Simulation summary

G0W0@PBEsol gives Fe3Co2Rh3 in R-3m (start: PBEsol) an electron lifetime at 2 eV (G0W0 on PBEsol) of 1.9 fs, an electron λ_inel (2 eV, G₀W₀ on PBEsol) of 1.4 nm, a hole lifetime at 2 eV (G0W0 on PBEsol) of 3.2 fs, a hot-hole inelastic scattering length at 2 eV by G0W0 starting from PBEsol of 0.6 nm, an electron λ_inel (5 eV, G₀W₀ on PBEsol) of 1.2 nm and a majority/minority spin ratio of the hot-electron mean free path at 2 eV from one-shot GW on top of PBEsol of 12.2.